First-principles data

4H-silicon carbide, Si(C)–V(C) complex, on the quasi-cubic site of C and the quasi-cubic site of C, net spin 0 μB at charge +2 and 1 μB at charge +1; HSE06 + one-dimensional multiphonon theory (remark: such values missed their lab check badly, and real capture can be far faster); σ_p(T = 300 K) for direct multiphonon capture of a hole at a defect of charge +1 4e-19 cm²; σ_p(T = 150 K) for direct multiphonon capture of a hole at a defect of charge +1 3.2e-20 cm²; σ_p(T = 450 K) for direct multiphonon capture of a hole at a defect of charge +1 1.8e-18 cm²; hole capture coefficient C_p at room temperature by direct multiphonon capture, initial charge state +1 3.6e-12 cm³/s; activation energy of the hole capture cross section near 300 K for charge state +1 0.10 eV